First-principles data

With LDA, we obtain for ZrIrSb (zirconium iridium antimonide) [F-43m, no. 216] a cell volume per atom of 20 Å³ per atom.
With PET-OMAD-S (machine-learned potential), we obtain for ordered PbGe0.5Si0.5 [I212121, no. 24] a Debye characteristic temperature from elastic data of 163.4 K.
With LAK, we obtain for TaIrRhZn intermetallic [I-4m2, no. 119] (+1.5% uniaxial strain along [001]) a cell volume per atom of 15 Å³ per atom.
Calculations on Cd2MgS2Te [P3m1, no. 156] with PBEsol+D3 yield a bulk modulus of 54 GPa.
Calculations on Rb2TeCl6 [I4/m, no. 87] with LDA yield a bulk modulus of 22 GPa.
Calculations on SnSTe [P-6m2] with r2SCAN+rVV10 yield a cell volume per atom of 26 Å³ per atom.
Calculations on Zn2SSe [P3m1] (+1.5% uniaxial strain along [0001]) with MACE-MPA-0 (machine-learned potential) yield a total energy per atom referenced to zero strain of 1.650 meV atom⁻¹ and a uniaxial normal stress (compression negative) of 1.597 GPa.
With PET-OMat-S (machine-learned potential), we obtain for Ta5Cu intermetallic [Cmmm, no. 65] a cell volume per atom of 17 Å³ per atom.
With LDA, we obtain for NaLiSc2Te4 [I-4] an electron band mass of 1.63 m_e.
Calculations on CsRbOsO4 (cesium rubidium osmium oxide) [I-4, no. 82] with HISS+SOC (remark: without LO-TO splitting) yield a top zone-centre optical mode of 953 cm^-1.
Calculations on BaSO4 [I41/amd, no. 141] with EV93 yield a computed E_g^dir of 6.099 eV.
With r2SCAN+D3(BJ), we obtain for Cd6PtAg [Amm2] a ΔH_f of -0.1 eV atom⁻¹.
Calculations on ordered Cd0.2Zn0.8S [R3m, no. 160] (+5.4% shear strain between [0001] and [11-20]) with r2SCAN yield a total energy per atom referenced to zero strain of 4.582 meV atom⁻¹ and a τ of 1.313 GPa.
Experiment gives unstrained LuVO4 (I41/amd) a band gap of 3.8 eV (single crystal). With HSE06, we obtain for LuVO4 (lutetium vanadium oxide) [I41/a, no. 88] (on the lattice of ScVO4) a computed E_g^dir of 4.236 eV.
Calculations on Hf4Ru intermetallic [I4/m, no. 87] (at 6 GPa) with OFR2 yield a density of electronic states g(E) within roughly 0.2 eV on either side of the Fermi level of 1.051 states/eV per atom.
Calculations on Y2Sc2InN5 (yttrium scandium indium nitride) [Immm, no. 71] with PBEsol yield a polycrystalline shear wave velocity of 4.571 km s⁻¹ and a Debye characteristic temperature from elastic data of 644.8 K.